Computed values

RhCuAl$_{4}$ (space group I422, no. 97), +2.4% uniaxial strain along [001] by revPBE (remark: doubtful) → near-Fermi-level density of states (DOS, window half-width ≈ 0.2 eV) 0.378 states/eV per atom
Cu$_{3}$Zn$_{2}$O$_{5}$ (space group R-3m, no. 166) by GGA-PBE → near-Fermi-level density of states (DOS, window half-width ≈ 0.2 eV) 0.599 states/eV per atom, near-E$_{F}$ spin polarization -46.32 %, highest spin moment of any atom 0.548 μ_B
ordered Ge$_{0.75}$Sn$_{0.25}$ (space group P-4m2, no. 115), -2% biaxial strain in the (100) plane by WC → near-Fermi-level density of states (DOS, window half-width ≈ 0.2 eV) 0.063 states/eV per atom
Ca2 Hf1 Sn1 Te6 (space group P3̄m1), pressurized to 3 GPa by optB86b-vdW → near-Fermi-level density of states (DOS, window half-width ≈ 0.2 eV) 0.521 states/eV per atom
Ti$_{2}$Rh (space group I4/mcm, no. 140) by r²SCAN → near-Fermi-level density of states (DOS, window half-width ≈ 0.2 eV) 1.425 states/eV per atom
CdMnO2 (space group R-3m), -2.4% biaxial strain in the (0001) plane by GGA-PBEsol (remark: doubtful) → near-Fermi-level density of states (DOS, window half-width ≈ 0.2 eV) 0.193 states/eV per atom, near-E$_{F}$ spin polarization 83.27 %
BaSrRu2O6 (space group Imm2), +2.4% biaxial strain in the (001) plane by TPSS → near-Fermi-level density of states (DOS, window half-width ≈ 0.2 eV) 0.312 states/eV per atom, near-E$_{F}$ spin polarization -69.53 %, highest spin moment of any atom 1.363 μ_B
TaVS$_{5}$ (space group I4mm, no. 107) by GGA-PBE → near-Fermi-level density of states (DOS, window half-width ≈ 0.2 eV) 0.605 states/eV per atom
Pb3GeSn2 (space group Imm2) by GGA-PBEsol → near-Fermi-level density of states (DOS, window half-width ≈ 0.2 eV) 0.194 states/eV per atom
Mn$_{2}$FeCo (space group Immm, no. 71) by revPBE → near-Fermi-level density of states (DOS, window half-width ≈ 0.2 eV) 1.290 states/eV per atom, average v$_{F}$ 2.343 10⁵ m/s, near-E$_{F}$ spin polarization 37.96 %, highest spin moment of any atom 2.182 μ_B
LiPd$_{2}$Pb (space group Fm-3m, no. 225), on the lattice of LiPd2Ge by r²SCAN → near-Fermi-level density of states (DOS, window half-width ≈ 0.2 eV) 0.331 states/eV per atom, average v$_{F}$ 9.846 10⁵ m/s, elastic modulus C$_{11}$ 252.5 GPa, elastic modulus C$_{12}$ 263.8 GPa, elastic modulus C$_{44}$ 67.27 GPa
Pb$_{2}$NiN$_{2}$ (space group I4/mmm, no. 139), at 12 GPa by r²SCAN → near-Fermi-level density of states (DOS, window half-width ≈ 0.2 eV) 0.752 states/eV per atom